DFT results

r²SCAN+rVV10 run on Ge(111):H (1 H per top Ge), etch step H(g) → H (on the site's neighbour Ge), with the surface's Ge-Ge parted (the first reaction of H• near the Ge-Ge back bond of (*Ge)3GeH), 1.25 nm² cell (remark: its k-points omit Γ, so the gap may be too wide) finished: slab HOMO energy vs. vacuum before the reaction step = -4.69 eV, energy of the lowest unoccupied state of the initial slab, referenced to vacuum = -3.21 eV
r²SCAN+rVV10 run on Si0.5Ge0.5(100)-(2×1):F (one F per dimer atom), etch step (*Ge)(*Si)GeF2 + HF(g) → (*Ge)GeF3 + *SiH (HF breaking the Ge-Si back bond; once the site has reacted with 1 F2), at the Ge that starts bonded to F at 1.72, F at 1.78, Si at 2.40 and Ge at 2.43 Å, whose 2.40 Å bond breaks, 1.22 nm² cell (remark: its k-points omit Γ, so the gap may be too wide; one random arrangement of the alloy) finished: slab HOMO energy vs. vacuum before the reaction step = -7.05 eV, energy of the lowest unoccupied state of the initial slab, referenced to vacuum = -5.56 eV
r²SCAN+rVV10 run on Si(111):H (1 H per top Si), etch step (*Si)3Si(OCH3) + H2O(g) → (*Si)2Si(OCH3)(OH) + *SiH (H2O breaking the Si-Si back bond), 1.15 nm² cell (remark: its k-points omit Γ, so the gap may be too wide) finished: slab HOMO energy vs. vacuum before the reaction step = -4.88 eV, energy of the lowest unoccupied state of the initial slab, referenced to vacuum = -3.46 eV
r²SCAN+rVV10 run on amorphous SiO2 surface with 4.1 fluorine atoms per square nanometer, etch step (*O)SiF3 + COF2(g) → *OCOF + SiF4(g) (COF2 breaking the last Si-O back bond; once the site has reacted with 2 HF), at the Si that starts bonded to F at 1.56, F at 1.57, F at 1.57 and O at 1.60 Å, whose 1.60 Å bond breaks, 1.45 nm² cell (remark: one edge is a state of the slab's back; one patch of a glass that a learned potential made; one site of one small amorphous model; the surface is metastable, as it has a lower form) finished: slab HOMO energy vs. vacuum before the reaction step = -8.70 eV, energy of the lowest unoccupied state of the initial slab, referenced to vacuum = -2.14 eV, highest occupied energy level of the slab relative to vacuum after the reaction step and removal of any gaseous product = -8.64 eV